Computed values

monoclinic Ag2AuPt in C2/m, (0 1 0) surface, 4.2 Å thick
functional: PET-MAD-S 1.6 (machine-learned potential)
γ_surf: 1.35 J m⁻²

Mg2Cd3Se2Te3 in Imm2, (010) surface, 6.7 Å film
functional: PBEsol
γ_surf: 0.36 J m⁻²

Ti3Al in P63/mmc, (10-11) surface, 16.8 Å film
functional: MS1
remark: doubtful: it includes the strain energy of another functional's geometry
γ_surf: 2.21 J m⁻²

orthorhombic SeTeU in Pnma, (1 1 0) surface, 3.7 Å thick
functional: PET-OMat-S (machine-learned potential)
γ_surf: 0.37 J m⁻²

rhombohedral HgO3Pb in R-3, (11-20) surface, 5.8 Å thick
functional: r2SCAN
γ_surf: 0.61 J m⁻²

tetragonal AgNi2Si in P4/mmm, (1 1 0) surface, 7.7 Å thick
functional: LDA
remark: doubtful: it includes the strain energy of another functional's geometry
γ_surf: 1.74 J m⁻²

cubic V in Pm-3n, (0 0 1) surface, 11.2 Å thick
functional: WC
remark: doubtful: it includes the strain energy of another functional's geometry
γ_surf: 2.81 J m⁻²
experimental value: V (bcc, Im-3m): mean surface energy = 2.5 J/m²

tetragonal GeNi2SbZr2 in I-42d, (1 1 0) surface, 4.2 Å thick
functional: r2SCAN+rVV10
γ_surf: 1.91 J m⁻²

Y5Te in P4/mmm, (110) surface, 13.4 Å film
functional: rev-vdW-DF2
remark: doubtful: it includes the strain energy of another functional's geometry
γ_surf: 0.95 J m⁻²

cubic Bi5Se8 in F-43m, (0 0 1) surface, 17.9 Å thick
functional: HSE06
remark: doubtful: it includes the strain energy of another functional's geometry
γ_surf: 0.11 J m⁻²

orthorhombic HfSi2Ta3 in Fmm2, (1 1 0) surface, 8.8 Å thick
functional: HSE06
remark: doubtful: it includes the strain energy of another functional's geometry
γ_surf: 2.58 J m⁻²

tetragonal Br2Zn in I-42d, (1 1 0) surface, 8.2 Å thick
functional: SOGGA
remark: doubtful: it includes the strain energy of another functional's geometry
γ_surf: 0.23 J m⁻²